Computed values

Formula  Space group  System  Method  Remark  Result
Rh2In2Sn  P4/mbm  (100) surface, 10.6 Å film  HSE06 hybrid DFT  -  WF 4.4 eV
tetragonal intermetallic Ca₃Ag₂Zn  P4/mmm, #123  (110) surface, 5.1 Å thick film  DFT (PBEsol)  -  DOS near E_F (about ±0.2 eV) 0.846 states/eV per atom
Pd5Sn  -  (110) film, about 9 Å thick ({111} on the underlying cubic axes), with Ni for the outermost Pd  r2SCAN meta-GGA  doubtful  WF 4.6 eV
monoclinic intermetallic Fe₄ZnGa  C2/m, #12  (010) surface, 8.1 Å thick film  optB88-vdW  -  WF 4.5 eV